Calculated properties

## Ti$_2$Ni$_2$GaSb in I$\bar{4}$2d, #122
r2SCAN shifted to the HSE06 gap results
index of refraction at 589 nm for light polarized perpendicular to the c-axis: 5.00
n (E ∥ c, λ = 589 nm): 4.29

## C$_{16}$H$_{12}$N$_2$O in P$\bar{1}$, #2
r2SCAN+rVV10 results
hole effective mass at 8° from the a axis: 6.2 mₑ
hole effective mass at 24° from the normal to the ac plane: 22 mₑ
hole effective mass at 13° from [011]: 31 mₑ

## orthorhombic SnHgCu2Te2Se2 in Fmm2, Sn-119 Mossbauer data
r2SCAN+rVV10 results
Sn isomer shift δ (vs. CaSnO$_3$ or SnO$_2$): 2.01 mm/s
nuclear quadrupole splitting of Sn: -0.21 mm/s
EFG tensor eigenvalue V$_{zz}$ for Sn: 2.50 ×10²¹ V/m²
quadrupole asymmetry parameter for tin: 0.02

## Gd$_2$PoS$_2$ in P$\bar{3}$m1, #164
r2SCAN+rVV10 results
formation energy from the elements: -2.0 eV per atom